* CHCHCCHCHCHCC* → CHCCHCHCHCC* + CH* on Rh(100): harmonic transition-state theory on RPBE//rev-vdW-DF2 200 °C forward rate constant, log10(k/s⁻¹) 1.3, 300 °C forward rate constant, log10(k/s⁻¹) 3.5, 400 °C forward rate constant, log10(k/s⁻¹) 5.0, base-10 logarithm of the per-site reverse rate constant in s⁻¹ at 300 °C and unit coverages -2.0